Computed values

the gas-phase ligand exchange SiCl(CH3)3 + Al(CH3)3 → Si(CH3)4 + Al(CH3)2Cl / ωB97X-D3(BJ) / interatomic distance R(Si-C) of the newly created bond in the first product 1.88 angstrom / MBO of the newly formed Si–C bond in product 1 1.12 / net atomic charge of Si in the first product by Hirshfeld partitioning 0.39 e / d(Al–Cl) of the new bond in the second product 2.11 angstrom / Mayer bond order (MBO) of the newly formed Al–Cl bond in the second product 1.14 / Al Hirshfeld charge (product 2) 0.58 e
gaseous Si(nPr)(OMe)3, name: trimethoxy(propyl)silane / ωB97X-D3(BJ) / centre-to-ligand Si–C distance 1.854 angstrom / smallest silicon–oxygen internuclear separation (central atom to ligand) 1.635 angstrom / longest centre–ligand distance r$_{max}$(Si–O) 1.646 angstrom / smallest ∠(C–Si–O) 107 deg / θ$_{max}$(C–Si–O) 113 deg / narrowest O–Si–O angle 106 deg
gaseous Si(nBu)F3 / PBE0-D3(BJ) / Si-C bond distance, center to ligand 1.832 angstrom / Si-F bond distance, center to ligand 1.581 angstrom / intrinsic atomic orbital charge on the central Si 1.94 e / net Bader charge on the Si center 3.20 e
transition state of the gas-phase reaction Hf(CH3)2Cp2 + cyclo[OSiH2OSiH2OSiH2] → Hf(OSiH2OSiH2OSiH2(cyclo[CHCHCHCHCH]))(CH3)2Cp, singlet path; second reactant: a molecular model of a siloxane ring of three Si; surface modeled: silica / ωB97X-D3(BJ) (remark: another of the model's groups binds in the highest saddle, which may lie too low) / Si-C distance (forming bond) 2.51 angstrom / forming-bond Si-C Mayer BO 0.27
the reactant complex of the gas-phase reaction Al(CH3)3 + cyclo[NHSiH2NHSiH2] → Al(NHSiH2NHSiH2CH3)(CH3)2, singlet; second reactant: a molecular model of a silazane ring of two Si; surface modeled: silicon nitride / ωB97X-D3(BJ) / d(Si–C) for the bond formed by the reaction 3.55 angstrom / Mayer bond order of the new Si–C bond made by the reaction 0.00
intermediate in the aqueous cleavage of the Si-C bond of Si(OH)3-CH3 (a cluster model of a low-k organosilicate) by HF, 3 further explicit waters, etchant at 1 mol/L, associative path; at this point: adduct / B3LYP-D4/C-PCM / Si–C distance to the leaving group 1.876 angstrom / Si-F bond length (entering group) 1.779 angstrom / bond angle between the newly attached and departing groups 91 deg
intermediate in the aqueous cleavage of the Si-C bond of Si(OSiH3)(OH)2-CH3 (a cluster model of a low-k organosilicate) by acid hydrolysis with H3O⁺, 3 further explicit waters, etchant at 1 mol/L, dissociative path; at this point: with the bond broken and nothing in its place / B3LYP-D4/C-PCM / Si–C distance to the leaving group 2.862 angstrom
transition state of the gas-phase ligand exchange Ni(CH2CHCH2)Cp + SiH2Cl2 → NiHCp + SiHCl2CH2CHCH2, singlet-state reaction / ωB97X-D3(BJ) / Si-C distance (forming bond) 2.01 angstrom / forming-bond Si-C Mayer BO 0.73
the transition state of the gas-phase reaction HfCp2Cl2 + cyclo[NHSiH2NHSiH2] → Hf(NHSiH2NHSiH2(cyclo[CHCHCHCHCH]))CpCl2, singlet path; second reactant: a molecular model of a silazane ring of two Si; surface modeled: silicon nitride / ωB97X-D3(BJ) / Si-C distance (forming bond) 2.06 angstrom / forming-bond Si-C Mayer BO 0.70
intermediate in the aqueous cleavage of the Si-C bond of Si(OH)3-CH2NH2 (a cluster model of a low-k film, as made or after a plasma) by water, 3 further explicit waters, in pure water, associative path; at this point: adduct / B3LYP-D4/C-PCM / Si–C distance to the leaving group 1.921 angstrom
first transition state in the aqueous cleavage of the Si-C bond of SiF3-CH3 (a cluster model of a low-k organosilicate) by HF, 3 further explicit waters, etchant at 1 mol/L, associative path; at this point: Si-F forms and 2 H transfers / B3LYP-D4/C-PCM / Si–C distance to the leaving group 1.833 angstrom / unsigned wavenumber of the imaginary mode 162 cm^-1 / Si-F distance (forming bond) 2.310 angstrom / bond angle between the attacking and departing groups 81 deg
first transition state in the aqueous cleavage of the Si-C bond of Si(CH2SiH3)(OH)2-CH2SiH3 (a cluster model of SiC or SiCO) by acid hydrolysis with H3O⁺, 3 further explicit waters, etchant at 1 mol/L, direct path with no adduct; at this point: H transfer / B3LYP-D4/C-PCM / Si–C distance to the leaving group 1.955 angstrom / unsigned wavenumber of the imaginary mode 1274 cm^-1
gaseous Si(CH2SiMe3)F3 / PBE0-D3(BJ) / Si-C bond distance, center to ligand 1.817 angstrom / Si-F bond distance, center to ligand 1.581 angstrom / intrinsic atomic orbital charge on the central Si 1.93 e / net Bader charge on the Si center 3.21 e
product-side complex on the gas-phase ligand-exchange pathway from Rh(CH$_2$CHCH$_2$)(CO)$_2$ + SiH$_2$Cl$_2$ to RhCl(CO)$_2$ + SiH$_2$ClCH$_2$CHCH$_2$, multiplicity: singlet / ωB97X-D3(BJ) / d(Si–C) for the bond formed by the reaction 1.88 angstrom / Mayer bond order of the new Si–C bond made by the reaction 1.04
first transition state in the aqueous cleavage of the Si-C bond of Si(OH)F2-CH3 (a cluster model of a low-k organosilicate) by water, 3 further explicit waters, in pure water, associative path; at this point: Si-O forms / B3LYP-D4/C-PCM / Si–C distance to the leaving group 1.833 angstrom / unsigned wavenumber of the imaginary mode 61 cm^-1 / Si-O distance (forming bond) 2.663 angstrom / bond angle between the attacking and departing groups 78 deg
product complex for the gas-phase silylation reaction AlH(CH$_3$)$_2$ + Si$_2$Cl$_6$ → AlH(SiCl$_3$)(CH$_3$) + SiCl$_3$CH$_3$, multiplicity: singlet / ωB97X-D3(BJ) / d(Si–C) for the bond formed by the reaction 1.83 angstrom / Mayer bond order of the new Si–C bond made by the reaction 1.21
first transition state in the aqueous cleavage of the Si-C bond of SiF-CH2 at a corner of the cage Si4(CH2)6, whose other corners bear H (a cluster model of SiC) by F⁻, 3 further explicit waters, etchant at 1 mol/L, associative path; at this point: Si-F forms / B3LYP-D4/C-PCM / Si–C distance to the leaving group 1.882 angstrom / unsigned wavenumber of the imaginary mode 127 cm^-1 / Si-F distance (forming bond) 2.129 angstrom / bond angle between the attacking and departing groups 85 deg
gaseous Si(iPr)Cl3 / PBE0-D3(BJ) / Si-C bond distance, center to ligand 1.860 angstrom / Si-Cl bond distance, center to ligand 2.043 angstrom / intrinsic atomic orbital charge on the central Si 1.14 e / net Bader charge on the Si center 2.88 e
first transition state in the aqueous cleavage of the Si-C bond of Si(OH)3-C≡CH (a cluster model of a low-k film, as made or after a plasma) by HF2⁻, 3 further explicit waters, etchant at 1 mol/L, associative path; at this point: Si-F forms / B3LYP-D4/C-PCM / Si–C distance to the leaving group 1.848 angstrom / unsigned wavenumber of the imaginary mode 164 cm^-1 / Si-F distance (forming bond) 2.310 angstrom / bond angle between the attacking and departing groups 179 deg
transition state of the gas-phase ligand metathesis of Ga(CH$_3$)$_3$ with SiH$_2$Cl$_2$ yielding Ga(CH$_3$)$_2$Cl and SiH$_2$ClCH$_3$, singlet-state reaction / ωB97X-D3(BJ) / Si-C distance (forming bond) 2.11 angstrom / forming-bond Si-C Mayer BO 0.75
gaseous SiMeBr3⁻, doublet, anion of: tribromo(methyl)silane / ωB97X-D3(BJ) / silicon–carbon distance 1.884 angstrom / smallest silicon–bromine internuclear separation (central atom to ligand) 2.293 angstrom / longest centre–ligand distance r$_{max}$(Si–Br) 2.456 angstrom / narrowest Br–Si–Br angle 101 deg / maximum Br-Si-Br angle 152 deg / smallest ∠(Br–Si–C) 96 deg
reactant complex of the gas-phase reaction Al(CH3CH(CH3)O)(CH3)2 + SiH(NH2)3 → AlH(CH3CH(CH3)O)(CH3) + Si(CH3)(NH2)3, singlet; second reactant: a molecular model of a hydride on nitride; surface modeled: silicon nitride / ωB97X-D3(BJ) / d(Si–C) for the bond formed by the reaction 4.12 angstrom / Mayer bond order of the new Si–C bond made by the reaction 0.00
intermediate in the aqueous cleavage of the Si-C bond of Si(CH3)3-CH3 (a cluster model of a low-k organosilicate) by HF, 3 further explicit waters, etchant at 1 mol/L, direct path with no adduct; at this point: with the bond whole / B3LYP-D4/C-PCM / Si–C distance to the leaving group 2.499 angstrom
the gas-phase reaction Ru(tmm)(CO)2 + Si(CH3)(OSiH3)3 → Ru(Si(OSiH3)3)(CH3)(tmm)(CO)2, second reactant: a molecular model of a methyl; surface modeled: a low-k organosilicate; tmm: trimethylenemethane / ωB97X-D3(BJ) / interatomic distance of the former Si–C bond in the product 4.34 angstrom / Mayer bond order of the broken Si-C bond in the product 0.00 / Ru–Si internuclear separation for the product's new bond 2.37 angstrom / Ru–Si Mayer bond order in the product (new bond) 0.78 / Ru–C internuclear separation for the product's new bond 2.17 angstrom / Ru–C Mayer bond order in the product (new bond) 0.90
gaseous Si(nPr)F3⁺, doublet, cation of: trifluoro(propyl)silane / ωB97X-D3(BJ) / centre-to-ligand Si–C distance 1.999 angstrom / centre-to-ligand Si–F distance 1.553 angstrom / smallest ∠(C–Si–F) 103 deg / θ$_{max}$(C–Si–F) 106 deg / angle subtended at Si by two F atoms 114 deg
transition state of the gas-phase ligand metathesis of Co(CH$_2$CHCH$_2$)(CO)$_3$ with SiH$_2$Cl$_2$ yielding CoCl(CO)$_3$ and SiH$_2$ClCH$_2$CHCH$_2$, singlet-state reaction / ωB97X-D3(BJ) / Si-C distance (forming bond) 1.91 angstrom / forming-bond Si-C Mayer BO 0.97
gaseous SiMe(NMe2)2, name: bis(dimethylamido)(methyl)silicon / ωB97X-D3(BJ) / centre-to-ligand Si–C distance 1.888 angstrom / centre-to-ligand Si–N distance 1.731 angstrom / smallest ∠(C–Si–N) 108 deg / θ$_{max}$(C–Si–N) 114 deg / angle subtended at Si by two N atoms 107 deg
the second transition state in the aqueous cleavage of the Si-C bond of Si(OH)3-CH3 (a cluster model of a low-k organosilicate) by OH⁻, 3 further explicit waters, etchant at 1 mol/L, associative path; at this point: Si-C breaks and H transfer / B3LYP-D4/C-PCM / Si–C distance to the leaving group 2.770 angstrom / unsigned wavenumber of the imaginary mode 324 cm^-1
second transition state in the aqueous cleavage of the Si-C bond of Si(CH2SiH3)2F-CH2SiH3 (a cluster model of SiC or SiCO) by water, 3 further explicit waters, in pure water, associative path; at this point: H transfer / B3LYP-D4/C-PCM / Si–C distance to the leaving group 1.955 angstrom / unsigned wavenumber of the imaginary mode 317 cm^-1
transition state of the gas-phase reaction HfCpCl3 + SiF(OSiH3)3 → HfCl3F + Si(OSiH3)3(cyclo[CHCHCHCHCH]), singlet path; second reactant: a molecular model of a fluoride; surface modeled: silica / ωB97X-D3(BJ) / Si-C distance (forming bond) 2.28 angstrom / forming-bond Si-C Mayer BO 0.44
gaseous SiMeBr, name: bromo(methyl)silicon / ωB97X-D3(BJ) / silicon–carbon distance 1.885 angstrom / silicon–bromine distance 2.253 angstrom / angle Br-Si-C 98 deg
transition state of the gas-phase reaction Al(CH3CH(CH3)O)(CH3)2 + cyclo[CH2SiH2CH2SiH2] → Al(CH2SiH2CH2SiH2CH3)(CH3CH(CH3)O)(CH3), singlet path; second reactant: a molecular model of a carbosilane ring of two Si; surface modeled: a low-k organosilicate / ωB97X-D3(BJ) (remark: another of the model's groups binds in the highest saddle, which may lie too low) / Si-C distance (forming bond) 2.29 angstrom / forming-bond Si-C Mayer BO 0.51